Calculated properties

| compound | symmetry | theory | heat of formation [eV per atom] |
|---|---|---|---|
| W2NiPt3 | Pmmn | r2SCAN meta-GGA | -0.26 |
| MgNiSc2Te4 | Fd-3m | r²SCAN+rVV10 | -1.02 |